Compound	Symmetry	Case	Functional	Remark	Hf-177 isotropic HFCC [MHz]	¹⁷⁷Hf anisotropic hyperfine parameter b (A∥ = a + 2b) [MHz]
HfO2	Pca21, no. 29	Mg_Hf–Sc_Hf complex, charge 0, spin 1/2, about C1 symmetry, nucleus: Hf with 7 O at 2.05 to 2.21 Å, 2.16 Å from the atom with the most spin	DD-PBE0 on HSE06 geometries	a lower, rearranged state exists; the electron may be partly the host's own; the isotropic part lacks core polarization	-18.2	0.55
AlN	-	Hf_Al–Y_Al complex, charge 0, spin 1/2, about C1 symmetry, nucleus: Hf with 4 N at 2.02 to 2.10 Å, part of the defect and with the most spin	DD-PBE0 on HSE06 geometries	hardly checked against measurements for such a metal; the orbital term is left out, and may be large; the isotropic part lacks core polarization	105	25.3
HfZrO4	Pc, no. 7	Mg_Hf–Si_Hf complex, polar orthorhombic phase, Hf and Zr in alternate (001) planes, charge -1, spin 1/2, about C1 symmetry, nucleus: Hf with 7 O at 2.04 to 2.20 Å, 2.04 Å from the atom with the most spin	PBEsol on HSE06 geometries	this charge is never the stable one; the isotropic part lacks core polarization	-21.2	0.32
hafnon (HfSiO4)	-	N_O–P_Si complex, charge +1, spin 1/2, about Cs symmetry, nucleus: Hf with 7 O at 2.07 to 2.29 Å and 1 N at 2.24 Å, 2.24 Å from the atom with the most spin	r2SCAN on HSE06 geometries	the isotropic part lacks core polarization	-20.6	-1.23
α-Al2O3	-	Hf_Al–H_i complex, charge -1, spin 1/2, about C1 symmetry, nucleus: Hf with 1 H at 1.76 Å and 6 O at 2.07 to 2.21 Å, part of the defect and with the most spin	HSE06 hybrid DFT	hardly checked against measurements for such a metal; the orbital term is left out, and may be large; the isotropic part lacks core polarization	-90.3	17.4
β-Ga2O3	C2/m, no. 12	Hf_Ga–Li_Ga complex, charge 0, spin 1/2, on the Ga site with 6 O at a mean 2.00 Å and the Ga site with 6 O at a mean 2.00 Å, about C1 symmetry, nucleus: Hf with 6 O at 1.93 to 2.23 Å, part of the defect, 4.73 Å from the atom with the most spin	r2SCAN on HSE06 geometries	the isotropic part lacks core polarization	-0.20	0.04